{"compound": "Na2NdDyS4", "space_group": "P2/m", "method": "r2SCAN meta-GGA", "electron density of states mass [m_e]": 0.91, "effective density of conduction states at 300 K [per cm³]": 2.2e+19, "distance to the next conduction band [eV]": 0.05, "hole mass [m_e]": 1.3, "hole density of states mass [m_e]": 2.8, "effective density of valence states at 300 K [per cm³]": 1.2e+20}